First-principles data

Task: estimate the GGA-PBEsol result for the (010) surface of Sc2CuGa2 (C2/m) (6.2 Å film).
Answer: average DOS within approximately ±0.2 eV of the Fermi level 1.102 states/eV per atom

Q: What does r²SCAN+SOC give for Hf substituting for Al in Pt3Al (P4/mbm) (1 in 8) (remark: doubtful: it includes the strain energy of another functional's geometry)?
A: The energy of substitution is -1.46 eV.

Q: What does B3LYP give for a Zn<sub>Cd</sub> center (site 2 of 3) in Cd<sub>3</sub>PCl<sub>3</sub> (#6) (1 out of 12)?
A: The calculated largest eigenvalue gap in the neighborhood of the Fermi level is 2.175 eV and the calculated energy gap between occupied and unoccupied states is 2.175 eV.
In experiments on undoped Cd3PCl3 (phase not stated), the optical gap is 2.7 eV (UV-visible absorption).

Q: What does PBEsol+DMFT give for a (100) slab of PtPd<sub>6</sub>Ag<sub>2</sub> intermetallic (#12) (t<sub>film</sub> = 8.3 Å)?
A: The largest local d moment surviving at long times in the paramagnet is 0.106 μB, the largest unscreened (instantaneous) d-shell local moment is 0.718 μB and the quasiparticle mass enhancement is 1.125.